gas-phase reaction Ru(PhEt)(chd) → Ru(PhEt) + chd, PhEt: ethylbenzene, chd: 1,3-cyclohexadiene by optB88-vdW//PBE0-D3(BJ) (remark: not checked against measurements) => reaction enthalpy at 298 K 359.3 kJ/mol
gas-phase reaction Hf(OEt)4 + H2S → Hf(OEt)3(SH) + EtOH by PBE0-D3(BJ) (remark: not checked against measurements) => reaction enthalpy at 298 K 27.1 kJ/mol, entropy change of the reaction at 298 K and 1 bar 7 J/(mol K)
abstraction reaction Zn(C₂H₅)₂ + H → Zn(C₂H₄)(C₂H₅) + H₂ in the gas phase by r2SCAN-D4//ωB97X-D3(BJ) => enthalpy of reaction at 298 K -61.0 kJ/mol
the gas-phase reaction W(NtBu)2(OiPr)2 → W(NtBu)2H(OiPr) + Me2CO by r2SCAN-D4//PBE0-D3(BJ) (remark: not checked against measurements) => reaction enthalpy at 298 K 151.2 kJ/mol